CaAlSiH (P3m1) / PET-OMAD-S (machine-learned potential) / V/N: 16.7 Å3/atom
WMoGe₂Si₂ (P4/mmm) / GGA-PBEsol / V/N: 14.1 Å3/atom